Calculated properties

* C₅H₇BrO₂ (P2₁2₁2₁, No. 19): r2SCAN+rVV10 shifted to the HSE06 gap E_onset (direct absorption, α = 1/μm) 5.52 eV, theoretical E_onset − Eg 0.24 eV, E_onset (direct absorption, α = 10/μm) 5.86 eV, linear absorption coefficient (direct transitions, 589 nm) 0.00 per μm, ideal solar cell efficiency η (thickness L = 0.5 μm, direct absorption) 0.0 %
* Pd₃Te₄ (C2/m, No. 12): HSE06 theoretical fundamental gap including spin–orbit effects 0.00 eV [measured: Pd1.5Te2 (alloy): band gap 0 eV (a metal, no gap)]
* Cu3Ta8S24 (Pm): r2SCAN theoretical fundamental gap including spin–orbit effects 0.00 eV
* Sc₃Mg₂Al (P4/mmm, No. 123): r2SCAN L* (CIELAB colour) 81, CIE 1976 a* coordinate -2, b* coordinate in CIELAB colour space 2, C* 2